compound & case & theory & remark & result \\
\hline
amorphous Ti$_{47}$N$_{33}$O$_{20}$ with one Ti atom replaced by Y & mean over sites & RPBE on r²SCAN geometries & not checked against measurements; a learned potential made the glass; sites were chosen for an easy hop of the host's atom & impurity–vacancy binding energy with a neighboring V_Ti (positive values mean attraction) 0.31 eV; vacancy exchange barrier with a neighboring Ti vacancy 0.44 eV; excess activation energy of vacancy-mediated hopping over Ti's own (hop barrier difference less vacancy binding) -0.82 eV \\
amorphous Ti$_{35}$Al$_{15}$N$_{50}$ with one Ti atom replaced by Be & mean over sites & RPBE on r²SCAN geometries & not checked against measurements; a learned potential made the glass; only 1 site gave a value; sites were chosen for an easy hop of the host's atom & impurity–vacancy binding energy with a neighboring V_Ti (positive values mean attraction) -0.47 eV; vacancy exchange barrier with a neighboring Ti vacancy 0.34 eV; excess activation energy of vacancy-mediated hopping over Ti's own (hop barrier difference less vacancy binding) 0.29 eV \\
amorphous Ti$_{42}$C$_{17}$N$_{41}$ with one Ti atom replaced by Sn & mean over sites & r2SCAN & not checked against measurements; a learned potential made the glass; some hops differ from the host atom's; sites were chosen for an easy hop of the host's atom & impurity–vacancy binding energy with a neighboring V_Ti (positive values mean attraction) 0.49 eV \\
amorphous TiB$_{2}$ with one Ti atom replaced by P & mean over sites & r2SCAN & not checked against measurements; a learned potential made the glass; some hops differ from the host atom's; only 2 sites gave a value; sites were chosen for an easy hop of the host's atom & impurity–vacancy binding energy with a neighboring V_Ti (positive values mean attraction) 0.18 eV \\